Computed values

Within PBEsol+SOC, substitutional cobalt on the manganese site in L12 MnPt3 (doped with 11.1% cobalt) is found to have an average DOS within approximately ±0.4 eV of the Fermi level of 0.901 states/eV per atom, a net magnetic moment of the simulation cell (spin only) of 36.65 μ_B, a largest atomic spin magnetic moment of 3.654 μ_B and a magnitude of the largest atomic orbital magnetic moment of 0.061 μ_B.